CdPb₄Te₅ (C2/m) was studied in HSE06 hybrid DFT, where its ΔEf equals -0.5 eV atom⁻¹.

Within r2SCAN meta-GGA, substitutional Te on the Br site (site 1 of 2) in AgNa₂SbBr₆ (R3) (1 in 24) is found to have an energy of substitution of 2.2 eV.

Within MACE-MPA-0 (machine-learned potential), ZrSc₃ (Pmmn) is found to have a ΔEf of 0.0 eV atom⁻¹.

The (100) surface of NiPt₈ (I4/mmm) (12.3 Å film) was studied in r2SCAN meta-GGA (remark: doubtful), where its work function equals 5.3 eV.

Ni₃PdCo₂ (C2/m) was studied in r2SCAN meta-GGA, where its a equals 4.358 Å, its lattice parameter b equals 7.657 Å, its unit-cell edge length c equals 4.328 Å, its D_calc equals 9.698 g/cm3, its avg. NN distance rNN equals 2.470 Å and its β (conventional cell) equals 108.3 degrees.

Neutral antisite Pd on the Al sublattice in BiAl₂Pd₉ (P4/mmm) (48-atom cell, from the pure elements) was studied in PET-OMat-S (machine-learned potential), where its ΔEf equals 2.4 eV.

Sb substituting for As (3-fold site) in Ca2AuZn2As3 (P63/mmc) (1 in 18) was studied in revPBE0, where its theoretical maximum gap around the Fermi energy equals 0.257 eV and its theoretical energy of the lowest unoccupied state relative to the highest occupied state equals 0.257 eV.

ordered Sn₀.₅Si₂.₅N₄ (F4̄3m) was studied in DD-RSH-CAM, where its theoretical band gap equals 5.4 eV.